Calculated properties

Formula & Method & d$_{min}$(Ta–N), adsorbate Ta to surface N [angstrom] & Minimum Ta-Ta bond length between adsorbate and surface [angstrom] & d$_{min}$(N–Ta), adsorbate N to surface Ta [angstrom] & d(Ta–Cl) in the adsorbate [angstrom] & d(Ta–N) in the adsorbate [angstrom] \\
\hline
TaNCl adsorbed on N-terminated ε-TaN(10-11) & rev-vdW-DF2 & 1.97 & 2.87 & 2.11 & 2.32 & 1.89 \\